| Formula | Symmetry | Theory | Remark | Highest optical phonon frequency at Γ [cm^-1] |
|---|---|---|---|---|
| Zr2FeSi2 | P4/mbm | PET-OMat-S (machine-learned potential) | without LO-TO splitting | 424 |